AlGa2N2P in Imm2, No. 44 / MS-PBEl / mean electron effective mass 0.16 m_e
Y4GaAlN6 in C2/m, No. 12 / HSE / formation energy -1.31 eV/atom
Ca2AlNS2 in Cmc21, No. 36 / GGA-PBEsol / volume 20.8 Å³/atom
MgSc2Rh in P4/mmm, No. 123, on the lattice of MgSc2Co / HSEsol / theoretical band gap 0.00 eV